PBEsol gives Si: silicon with 1 B and 3 N added, and 3 Si removed, structure a5a2ec a net change in energy since the start of 0.85 eV.
r²SCAN predicts that Br|Ge1Si1|Br at +2% strain with 25×10¹² electrons per cm² has a Stark shift ΔE$_g$ of 25 meV and a capacitive equivalent thickness of 1.47 nm.
r2SCAN+rVV10 gives a Ra$_3$Ga$_2$O$_5$Br$_2$(001) slab (space group I4/mmm) a semilocal ionization energy of 6.99 eV and a χ (semilocal DFT) of 5.85 eV.
PET-MAD gives a NiAlSi(111) slab (space group F$\bar{4}$3m) a H$_2$ dissociation TS energy from a machine-learning potential on structures it optimized of 0.50 eV and a machine-learned force field (MLFF) energy of side-by-side H$_2$ dissociation products at MLFF-optimized geometries of -0.45 eV.